Calculated properties

DFT-PBE run on Ba3CaH8 [Pm-3m], neutral Ca-on-Ba antisite, 48-atom cell, from the pure elements finished: E_form = 0.1 eV
PBE+D3(BJ) run on SnSiO4 [Cmmm], neutral Si-on-Sn antisite, under -1.5% of biaxial strain in the (010) plane ({110} on the underlying tetragonal axes), 24-atom cell, from the pure elements finished: E_form = -3.9 eV
PET-OMat-S (machine-learned potential) run on beta-tin Si [I41/amd], neutral N interstitial, 32-atom cell, from the pure elements finished: E_form = 0.1 eV
DFT-PBE run on NbSe2, neutral Se vacancy in a sheet, 36-atom cell, Nb-rich (remark: doubtful: it includes the strain energy of another functional's geometry) finished: E_form = 0.1 eV
PET-MAD-S 1.6 (machine-learned potential) run on Bi3SbSe2Te4 [No. 8], neutral V_Se center (site 1 of 2), 30-atom cell, chemical potentials of the pure elements (remark: doubtful: it includes the strain energy of another functional's geometry) finished: E_form = 1.7 eV
DFT-PBEsol run on SnSi4C5 [No. 8], neutral V_Si center (site 1 of 4), 30-atom cell, chemical potentials of the pure elements finished: E_form = 8.1 eV
SevenNet-0+D3(BJ) (machine-learned potential) run on LiF [No. 139], neutral H_i center, biaxially strained by +0.5% in the (001) plane, supercell of 32 atoms, fluorine-rich finished: E_form = 2.8 eV
PET-OMat-S (machine-learned potential) run on Li2ReCl6, neutral Re_Li center in a sheet, 36-atom cell, chemical potentials of the pure elements finished: E_form = 6.0 eV
MACE-MPA-0+D3(BJ) (machine-learned potential) run on WMo3S6Se2 [No. 187], neutral V_Mo center (site 1 of 2), 36-atom cell, chemical potentials of the pure elements finished: E_form = 5.3 eV
DFT-PBE run on In3GaAs2Sb2 [No. 160], neutral As_In center (next to 3 As and 1 Sb), 32-atom cell, chemical potentials of the pure elements finished: E_form = 1.4 eV
r2SCAN+rVV10 run on WMoS3Se [No. 156], neutral V_S center (site 2 of 3), 24-atom cell, chemical potentials of the pure elements (remark: doubtful: it includes the strain energy of another functional's geometry) finished: E_form = 3.3 eV
revTPSS run on B2 CoAl, neutral V_Co center, supercell of 32 atoms, under aluminum-rich conditions (remark: doubtful: it includes the strain energy of another functional's geometry) finished: E_form = 0.4 eV